First-principles data

[r2SCAN+rVV10] a-Al0.46La0.38Hf0.16O1.58 (remark: a learned potential made the glass): ε_∞ = 3.62, static permittivity ε_s = 17.1
[r2SCAN+rVV10] a-Si0.59P0.25Al0.16O2.04 (remark: a learned potential made the glass): ε_∞ = 2.19, static permittivity ε_s = 4.13
[r2SCAN+rVV10] a-Ta0.57Hf0.36Si0.07O2.29 (remark: a learned potential made the glass): ε_∞ = 4.14, static permittivity ε_s = 17.1
[r2SCAN+rVV10] a-Sn0.8Zr0.14Ge0.06Ox (remark: a learned potential made the glass): ε_∞ = 4.33, static permittivity ε_s = 16.6
[r2SCAN+rVV10] a-Mg0.38Al0.31Si0.31O1.47 (remark: a learned potential made the glass): ε_∞ = 2.59, static permittivity ε_s = 7.63
[r2SCAN+rVV10] amorphous aluminum hafnium oxynitride (Al0.54Hf0.46O1.323N0.271) (remark: a learned potential made the glass): ε_∞ = 3.97, static permittivity ε_s = 14.1
[r2SCAN+rVV10] a-B0.58Si0.18Y0.18Zn0.06O1.56 (remark: a learned potential made the glass): ε_∞ = 2.64, static permittivity ε_s = 6.71
[r2SCAN+rVV10] a-GaSnInOx (Ga:Sn:In = 39:32:29) (remark: a learned potential made the glass): ε_∞ = 4.07, static permittivity ε_s = 13.9
[r2SCAN+rVV10] a-Zn0.6In0.24W0.16O1.44 (remark: a learned potential made the glass): ε_∞ = 4.30, static permittivity ε_s = 17.5
[r2SCAN+rVV10] a-Zr0.7Y0.21Hf0.09O1.9 (remark: a learned potential made the glass): ε_∞ = 4.52, static permittivity ε_s = 23.5
[r2SCAN+rVV10] a-Hf0.76Al0.24O1.88 (remark: a learned potential made the glass): ε_∞ = 4.05, static permittivity ε_s = 16.1
[r2SCAN+rVV10] amorphous Zr50Ti30Pb20 oxide (remark: a learned potential made the glass): ε_∞ = 4.84, static permittivity ε_s = 26.0